{"compound": "orthorhombic copper(I) perrhenate (CuReO₄)", "space_group": "Cmcm, no. 63", "system": "(112) surface", "method": "r2SCAN+U+rVV10", "E_surf [J/m^2]": 0.36}
{"compound": "hexagonal Tm₃Pd₂In₃", "space_group": "P6̄2m, no. 189", "method": "DFT (r2SCAN)", "shear modulus [GPa]": 37, "Young's modulus of elasticity [GPa]": 98}
{"compound": "tetragonal tantalum ditelluride (TaTe₂)", "space_group": "I4/mmm, no. 139", "method": "DFT (r2SCAN)", "remark": "the magnetic order is undecided", "magnetic moment [μB/atom]": 0.12}
{"compound": "BaSrCu2", "space_group": "Pmmn", "method": "DFT (r2SCAN)", "magnetic moment [μB/atom]": 0.00}
{"compound": "monoclinic Al₄Cr₅Se₁₂", "space_group": "P2/m, no. 10", "method": "r2SCAN+U+rVV10", "calculated E_gap [eV]": 0.00}
{"compound": "orthorhombic Ta₄Nb₂PdTe", "space_group": "Cmcm, no. 63", "method": "DFT-PBEsol", "E_form [eV atom⁻¹]": -0.13}
{"compound": "trigonal CsSc₃Zr₄N₈", "space_group": "P3m1, no. 156", "method": "DFT (r2SCAN)", "density [g/cc]": 5.90, "decomposition energy ΔEd (compound minus competing phases) [meV per atom]": 38, "cohesive energy of the solid [eV atom⁻¹]": 6.45, "electronic density of states at the Fermi level N(EF) [per eV per atom]": 0.08}
{"compound": "monoclinic VAsO₄", "space_group": "P2₁/m, no. 11", "method": "DFT (r2SCAN)", "magnetic moment [μB/atom]": 0.00}
{"compound": "tetragonal CsLiS", "space_group": "P4/nmm, no. 129", "method": "r2SCAN+rVV10", "E_form [eV atom⁻¹]": -1.42}
{"compound": "trigonal Ni₃CuGa₆", "space_group": "P3m1, no. 156", "system": "(112̄0) surface, spin-paired calculation", "method": "DFT (r2SCAN)", "E_surf [J/m^2]": 1.24}
{"compound": "tetragonal BaMn₄FeGeAs₂", "space_group": "P4/mmm, no. 123", "method": "DFT (r2SCAN)", "bulk modulus K [GPa]": 61}
{"compound": "cubic NiGa₂", "space_group": "Im3̄m, no. 229", "system": "(111) surface, spin-paired calculation", "method": "DFT (r2SCAN)", "E_surf [J/m^2]": 1.12}
{"compound": "InGaTeO6", "space_group": "P42nm", "system": "(110) surface", "method": "band alignment in G0W0 (on r2SCAN's bands)", "remark": "about 0.7 eV more on a face of like energy", "G₀W₀ ionisation potential (IP) [eV]": 9.48, "E_vac − E_CBM (G0W0, most stable face) [eV]": 6.21}
{"compound": "Sr4TiO6", "space_group": "R-3c", "method": "DFT (r2SCAN)", "density [g/cc]": 5.04, "decomposition energy ΔEd (compound minus competing phases) [meV per atom]": 60, "cohesive energy of the solid [eV atom⁻¹]": 5.78}
{"compound": "Mg2HgS3", "space_group": "Cmc21", "method": "r2SCAN+rVV10", "cell volume per atom [Å³ per atom]": 23.5}
{"compound": "monoclinic Pd₃Bi₄", "space_group": "C2/m, no. 12", "system": "(201̄) surface, slab: large", "method": "DFT (r2SCAN)", "meta-GGA (r2SCAN) adsorption energy for *H [eV]": 0.02, "E_ads of CO (r2SCAN) [eV]": -0.55, "r²SCAN adsorption energy difference ΔE_H − ΔE_CO [eV]": 0.57}